Computed values

Within HISS, the (11-20) surface plane of HfTi2SiC4 (P3m1) (8.4 Å film) is found to have a VBM depth below vacuum of 4.4 eV. The (010) surface of GaAl2N3 (Cc) (4.7 Å film) was studied in PBEsol, where its VBM depth below vacuum equals 5.4 eV. The (001) surface plane of RuSeTe (P21/c) (12.3 Å film) was studied in r2SCAN, where its VBM depth below vacuum equals 4.8 eV. Within PBEsol, the (11-20) surface plane of Pb3Sn2Se2Te3 (R3m) (8.8 Å film) is found to have a VBM depth below vacuum of 4.5 eV. An isolated sheet of PbGe2Br6 was studied in r2SCAN, where its VBM depth below vacuum equals 6.9 eV. Within HSE06, the (11-20) surface plane of MgCd3SeTe3 (P3m1) (9.0 Å film) is found to have a VBM depth below vacuum of 6.1 eV. The (010) surface of Cu2SiS3 (Fdd2) (16.5 Å film) was studied in LDA, where its VBM depth below vacuum equals 5.2 eV. Within GAM, the (11-20) surface plane of RaPbTeO6 (P312) (11.0 Å film) is found to have a VBM depth below vacuum of 6.7 eV. The (001) surface of Zn2WO4 (C2/c) (10.8 Å film) was studied in PBEsol (remark: doubtful: the cells may differ in a second way, such as a distortion that only some of them made, so their differences needn't come from the stated change), where its VBM depth below vacuum equals 5.2 eV. Within r2SCAN, the (001) surface of CsO4Br (I41/amd) (14.8 Å film) is found to have a VBM depth below vacuum of 7.6 eV. The (110) surface plane of La2Pd2O5 (P42/m) (9.4 Å film) was studied in HSE06, where its VBM depth below vacuum equals 4.1 eV. Within HSE06, the (010) surface plane of GaAl2As2Sb (Imm2) (12.4 Å film) is found to have a VBM depth below vacuum of 5.1 eV. A sheet of MoTe2 (P-6m2) (2 layers) was studied in OFR2, where its VBM depth below vacuum equals 4.9 eV. As measured, MoTe2 (P63/mmc) has an ionisation energy of 4.9 eV ((0001) face, photoemission). The (100) surface plane of GeSiC2 (Ama2) (7.9 Å film) was studied in r2SCAN, where its VBM depth below vacuum equals 4.9 eV. The (100) surface plane of CuHg2BS4 (I-4) (13.6 Å film) was studied in SCAN+rVV10, where its VBM depth below vacuum equals 5.8 eV. The (100) surface of SrInN (P4/nmm) (7.7 Å film) was studied in r2SCAN, where its VBM depth below vacuum equals 3.1 eV. Within r2SCAN, the (001) surface plane of Pb2SeTe (I41/amd) (9.4 Å film) is found to have a VBM depth below vacuum of 4.6 eV. The (010) surface of MgTiO3 (P-1) (9.7 Å film) was studied in PBEsol+U, where its VBM depth below vacuum equals 7.1 eV. Within HSEsol, Cl substituting for O (next to 2 Mn and 1 Pd) in a sheet of MnPdO4 (1 in 24) (remark: not the ground state; doubtful) is found to have a VBM depth below vacuum of 7.0 eV. The (100) surface of MgPbS2 (C2/m) (14.0 Å film) was studied in HSE06, where its VBM depth below vacuum equals 4.6 eV. The (100) surface plane of La4SSe5 (Immm) (4.3 Å film) was studied in r2SCAN, where its VBM depth below vacuum equals 5.6 eV. The (010) surface plane of RbLiO (Pnma) (8.7 Å film) was studied in r2SCAN, where its VBM depth below vacuum equals 2.8 eV. Within MS-B86bl, the (110) surface plane of Mg2SeTe (I-42d) (8.8 Å film) is found to have a VBM depth below vacuum of 5.9 eV. The (11-20) surface plane of MgCd3ZnTe5 (R3m) (4.5 Å film) was studied in LDA, where its VBM depth below vacuum equals 5.7 eV.